Simulation summary

DFT (r2SCAN) predicts that Fe2Co3Al (space group P-3m1, #164) has a largest atomic magnetic moment of 3.00 μ_B, a net magnetization of 1.70 T, an absolute value of the spin polarization at E_F of 100 % and an energetic preference for ferromagnetism over the lowest-lying alternative ordering of 142 meV per magnetic atom.

r2SCAN+U gives CaTiMo(AsO4)3 (space group R3c, #161) a largest atomic magnetic moment of 1.66 μ_B, a net magnetization of 0.00 T and an energetic preference for ferromagnetism over the lowest-lying alternative ordering of -5 meV per magnetic atom.

DFT (r2SCAN) predicts that Fe5Ni2ZnSb16 (space group P2/m, #10) has a largest atomic magnetic moment of 2.10 μ_B, a net magnetization of 0.00 T, an absolute value of the spin polarization at E_F of 0.00 % and an energetic preference for ferromagnetism over the lowest-lying alternative ordering of -25 meV per magnetic atom.

DFT (r2SCAN) gives Li3CoMn2O6 (space group C2, #5) a largest atomic magnetic moment of 3.22 μ_B, a net magnetization of 0.00 T and an energetic preference for ferromagnetism over the lowest-lying alternative ordering of -19 meV per magnetic atom.

r2SCAN+rVV10 predicts that InVCl3 (space group P63cm) has a largest atomic magnetic moment of 2.36 μ_B, a net magnetization of 0.00 T and an energetic preference for ferromagnetism over the lowest-lying alternative ordering of -150 meV per magnetic atom.

hybrid DFT (HSE06) gives La8Sc7VO24 (space group P-1, #2) (remark: the magnetic order is undecided) a largest atomic magnetic moment of 1.54 μ_B and a net magnetization of 0.04 T.

DFT (r2SCAN) gives SrNi4O8 (space group R-3m) a largest atomic magnetic moment of 1.66 μ_B, a net magnetization of 0.00 T and an energetic preference for ferromagnetism over the lowest-lying alternative ordering of -5 meV per magnetic atom.

DFT (r2SCAN) predicts that Co4Al3Si (space group Im-3m) has a largest atomic magnetic moment of 0.72 μ_B, a net magnetization of 0.00 T, an absolute value of the spin polarization at E_F of 0.00 % and an energetic preference for ferromagnetism over the lowest-lying alternative ordering of -11 meV per magnetic atom.